Computed values

alpha-Sr2VO4 (I4/mmm) was studied in r²SCAN+U, where its largest atomic moment equals 0.77 μB, its magnetisation equals 0.00 T and its lead of parallel spins over the best other order equals -11 meV per magnetic atom.

Cu2CdO4 (Fd-3m) was studied in r²SCAN+U, where its largest atomic moment equals 0.99 μB, its magnetisation equals 0.59 T and its lead of parallel spins over the best other order equals 13 meV per magnetic atom.

Within r²SCAN+U, MgTi3V9O16 (R-3m) is found to have a largest atomic moment of 2.15 μB, a magnetisation of 0.00 T and a lead of parallel spins over the best other order of -216 meV per magnetic atom.

Fe6CoPt (P4/mmm) was studied in r2SCAN, where its largest atomic moment equals 3.04 μB, its magnetisation equals 2.29 T, its size of the spin polarisation at Fermi level equals 33 % and its lead of parallel spins over the best other order equals 200 meV per magnetic atom.

Within r²SCAN+U, SrCoO2 (Fdd2) is found to have a largest atomic moment of 2.48 μB, a magnetisation of 0.00 T and a lead of parallel spins over the best other order of -10.5 meV per magnetic atom.

BaRu2O5 (P-1) was studied in r2SCAN, where its largest atomic moment equals 0.89 μB and its magnetisation equals 0.00 T.

MnFeGe2 (P4/mmm) was studied in r2SCAN, where its largest atomic moment equals 3.86 μB, its magnetisation equals 0.00 T and its size of the spin polarisation at Fermi level equals 0.00 %.

Within r²SCAN+U, KCuMnF6 (P42/mmc) is found to have a largest atomic moment of 3.26 μB, a magnetisation of 0.28 T and a lead of parallel spins over the best other order of -90 meV per magnetic atom.

BiMnO2F (Cm) was studied in r²SCAN+rVV10, where its largest atomic moment equals 3.96 μB, its magnetisation equals 0.00 T and its lead of parallel spins over the best other order equals -56.1 meV per magnetic atom.

NiCoIr2O6 (P2_1/m) was studied in r²SCAN+U, where its largest atomic moment equals 2.52 μB, its magnetisation equals 0.00 T and its lead of parallel spins over the best other order equals -49 meV per magnetic atom.

Within revTPSS, ScFe2Al4 (I4/mmm) (remark: the magnetic order is undecided) is found to have a largest atomic moment of 1.68 μB, a magnetisation of 0.38 T, a size of the spin polarisation at Fermi level of 23 % and a lead of parallel spins over the best other order of 2 meV per magnetic atom.

Within r2SCAN, LaFe2Ge2 (I4/mmm) is found to have a largest atomic moment of 2.86 μB, a magnetisation of 0.69 T, a size of the spin polarisation at Fermi level of 41 % and a lead of parallel spins over the best other order of 12 meV per magnetic atom.